Ca1 Cs2 S4 Zn2 [C2/m, No. 12] was studied in HSE06 hybrid DFT, where its lowest optical phonon at the zone centre (negative if imaginary) equals 42.45 cm⁻¹. C7H8Se [P21] (at 2 GPa) was studied in r2SCAN+D3(BJ), where its lowest optical phonon at the zone centre (negative if imaginary) equals 45.45 cm⁻¹. Within DFT (PBEsol), Al1 Fe14 Pb1 [Cmmm, No. 65] is found to have a lowest optical phonon at the zone centre (negative if imaginary) of 70.58 cm⁻¹. Ru2 Ta1 Ti1 [P4/mmm, No. 123] was studied in PET-OMat-S (machine-learned potential), where its lowest optical phonon at the zone centre (negative if imaginary) equals 129.6 cm⁻¹. Within MACE-MPA-0 (machine-learned potential), Ge4 Hf2 Ni4 Ti1 [Immm, No. 71] is found to have a lowest optical phonon at the zone centre (negative if imaginary) of 72.53 cm⁻¹. Within DFT (PBEsol), Ni1 V8 [I4/mmm, No. 139] is found to have a lowest optical phonon at the zone centre (negative if imaginary) of 168.4 cm⁻¹. Within PET-MAD-S 1.6 (machine-learned potential), Cd1 F6 Si1 [R-3, No. 148] is found to have a lowest optical phonon at the zone centre (negative if imaginary) of 118.0 cm⁻¹. Cd1 F6 Rb2 Zn1 [Fm-3m, No. 225] was studied in PET-MAD-S 1.6 (machine-learned potential), where its lowest optical phonon at the zone centre (negative if imaginary) equals 71.62 cm⁻¹. Within PET-OMAD-S (machine-learned potential), Hg1 Li2 Se1 Si1 Te3 [P1, No. 1] is found to have a lowest optical phonon at the zone centre (negative if imaginary) of 17.02 cm⁻¹. Cu2 H1 P1 Te4 [P1, No. 1] was studied in SevenNet-0 (machine-learned potential), where its lowest optical phonon at the zone centre (negative if imaginary) equals 37.96 cm⁻¹. Within SevenNet-l3i5 (machine-learned potential), Ti2Nb2CoAl7 [Imm2] is found to have a lowest optical phonon at the zone centre (negative if imaginary) of 76.61 cm⁻¹. C6H11F6N2P [P21/c, No. 14] was studied in rVV10, where its lowest optical phonon at the zone centre (negative if imaginary) equals 24.42 cm⁻¹. Co1 Fe1 Zn1 [P3m1, No. 156] was studied in PET-OMat-S (machine-learned potential), where its lowest optical phonon at the zone centre (negative if imaginary) equals 111.2 cm⁻¹. Within SevenNet-0 (machine-learned potential), K1 Li1 Nb2 S6 [R3, No. 146] is found to have a lowest optical phonon at the zone centre (negative if imaginary) of 53.78 cm⁻¹. As1 C2 Se1 Zr4 [P-6m2, No. 187] was studied in MACE-MPA-0 (machine-learned potential), where its lowest optical phonon at the zone centre (negative if imaginary) equals 80.07 cm⁻¹. 3C-SiC [F-43m, No. 216] (+2% biaxial strain in (111), no Poisson relaxation) was studied in DFT (PBEsol), where its lowest optical phonon at the zone centre (negative if imaginary) equals 746.0 cm⁻¹, its mean electronic relative permittivity equals 7.164, its long-wavelength refractive index (mean over directions) equals 2.676 and its birefringence (extraordinary less ordinary index) equals -0.030. In experiments on unstrained SiC (3C, F-43m), the electronic permittivity is 6.38 (298 K). In experiments on unstrained SiC (zincblende, F-43m), the refractive index is 2.6. In experiments on unstrained SiC (α (4H or 6H)), the size of the birefringence is 0.043 (single crystal, at 589 nm).